Relaxed structures from a DFT study of the aqueous cleavage of the Si-O bond of Si(OSiH3)3-OH (a cluster model of SiO2) by water (helped by F⁻); 3 further explicit waters

They can include metastable forms and fragments. Learned potentials proposed many of the starting structures.

The reactants' complex (1 F, 18 H, 8 O and 4 Si atoms, charge -1, singlet), relaxed in B3LYP-D4 in a continuum of water:
31
pbc="F F F"
Si 3.46 1.775 1.232
O 2.103 1.534 0.329
Si 0.638 0.847 0.205
O 0.752 -0.377 -0.883
Si 1.909 -1.383 -1.518
O -0.432 1.91 -0.385
Si -1.125 2.614 -1.704
O 0.199 0.314 1.663
O -1.908 -1.363 -1.594
F -2.116 -0.446 2.094
O 0.977 -2.506 1.809
O -3.559 0.156 0.019
O -1.664 -2.78 0.899
H 3.391 3.109 1.874
H 3.571 0.725 2.272
H 4.632 1.716 0.328
H 3.088 -1.428 -0.622
H 1.313 -2.728 -1.664
H 2.314 -0.867 -2.847
H -0.97 1.737 -2.889
H -0.473 3.92 -1.957
H -2.562 2.82 -1.412
H -0.77 0.021 1.847
H -2.511 -0.75 -1.109
H -1.021 -0.98 -1.466
H 0.922 -1.537 1.903
H 0.093 -2.728 1.435
H -3.6 1.117 -0.087
H -3.034 -0.001 0.852
H -1.729 -2.479 -0.032
H -1.887 -1.96 1.408

The products' complex (1 F, 18 H, 8 O and 4 Si atoms, charge -1, singlet), relaxed in B3LYP-D4 in a continuum of water:
31
pbc="F F F"
Si -1.355 1.666 1.05
O -0.916 0.104 0.7
Si 0.409 -0.854 0.81
O 0.556 -1.387 2.335
Si 0.046 -1.282 3.9
O 1.706 0.088 0.465
Si 3.055 0.684 1.226
O -0.807 1.855 -3.161
O 0.297 -2.117 -0.173
F 0.478 -1.844 -2.629
O -1.848 -0.768 -3.254
O 1.509 0.564 -2.47
O -3.12 -1.091 -0.825
H -0.372 2.253 1.991
H -1.386 2.456 -0.202
H -2.701 1.634 1.662
H 1.195 -0.889 4.747
H -1.028 -0.265 4.004
H -0.467 -2.604 4.326
H 2.67 1.291 2.521
H 4.025 -0.412 1.458
H 3.642 1.706 0.332
H -2.707 -0.984 -1.717
H -0.989 -1.227 -3.059
H 0.368 -2.014 -1.191
H -1.153 2.327 -2.388
H -1.599 0.183 -3.267
H 1.678 0.613 -1.513
H 1.171 -0.364 -2.6
H -2.418 -0.799 -0.217
H 0.06 1.478 -2.862

An intermediate (1 F, 18 H, 8 O and 4 Si atoms, charge -1, singlet), relaxed in B3LYP-D4 in a continuum of water:
31
pbc="F F F"
Si 3.346 -0.851 -1.172
O 1.978 0.059 -1.17
Si 0.411 -0.295 -0.67
O -0.072 1.374 -1.085
Si 0.88 2.628 -1.534
O 0.876 -1.914 -0.221
Si 0.378 -3.423 -0.557
O -0.741 -0.903 -1.738
O -2.34 0.312 3.764
F -0.566 -1.498 2.697
O 0.008 0.006 0.959
O -2.651 2.067 -0.613
O -1.379 2.143 1.88
H 3.766 -1.247 0.194
H 4.413 0.006 -1.752
H 3.223 -2.064 -2.018
H 1.522 2.429 -2.858
H -0.005 3.82 -1.644
H 1.935 2.946 -0.537
H 0.52 -3.769 -1.997
H -1.042 -3.656 -0.172
H 1.219 -4.374 0.218
H -1.215 -0.207 -2.214
H -1.767 -0.421 3.45
H -3.246 0.005 3.607
H -0.277 -0.872 1.893
H -0.408 0.876 1.197
H -1.738 1.774 -0.868
H -3.204 1.278 -0.713
H -1.999 2.189 1.119
H -1.825 1.58 2.554

An intermediate (1 F, 18 H, 8 O and 4 Si atoms, charge -1, singlet), relaxed in B3LYP-D4 in a continuum of water:
31
pbc="F F F"
Si -1.079 -1.84 -1.698
O -0.421 -0.368 -1.357
Si -0.608 0.644 -0.059
O -1.734 -0.352 0.765
Si -1.963 -0.981 2.251
O -1.65 1.92 -0.257
Si -3.258 2.079 0.068
O 0.667 1.875 -1.026
O 3.067 1.577 0.98
F 2.906 0.943 -1.55
O 2.799 -1.651 -1.445
O 0.514 0.608 1.154
O 1.863 -1.927 1.17
H -2.552 -1.75 -1.855
H -0.758 -2.847 -0.659
H -0.49 -2.278 -2.986
H -1.87 0.057 3.312
H -0.976 -2.048 2.558
H -3.323 -1.575 2.295
H -4.064 1.089 -0.686
H -3.643 3.444 -0.367
H -3.543 1.943 1.517
H 0.263 2.256 -1.82
H 3.158 1.32 0.024
H 3.592 0.926 1.47
H 3.702 -1.98 -1.569
H 2.871 -0.659 -1.52
H 1.384 1.071 1.075
H 1.571 1.479 -1.309
H 2.221 -1.874 0.254
H 1.354 -1.098 1.267

An intermediate (1 F, 18 H, 8 O and 4 Si atoms, charge -1, singlet), relaxed in B3LYP-D4 in a continuum of water:
31
pbc="F F F"
Si 2.956 -0.944 -1.131
O 1.332 -0.976 -0.861
Si 0.254 0.261 -0.565
O 1.479 1.485 -0.66
Si 2.05 2.64 0.337
O -0.632 0.887 -1.829
Si -0.359 2.195 -2.792
O -0.168 0.64 0.981
O -1.639 -2.402 3.223
F -2.269 -0.089 2.325
O -0.495 -3.258 0.934
O -3.529 -0.523 0.148
O -1.067 -1.182 -0.616
H 3.705 -0.364 0.01
H 3.377 -2.358 -1.295
H 3.298 -0.206 -2.371
H 2.64 2.071 1.578
H 3.119 3.379 -0.384
H 1.001 3.617 0.731
H 0.886 2.048 -3.584
H -0.302 3.46 -2.019
H -1.507 2.271 -3.73
H -0.973 0.279 1.441
H -1.025 -2.274 3.961
H -1.892 -1.477 2.922
H 0.467 -3.31 1.049
H -0.852 -2.993 1.824
H -3.849 0.316 -0.217
H -3.143 -0.298 1.048
H -2.016 -0.927 -0.426
H -0.847 -1.968 -0.034
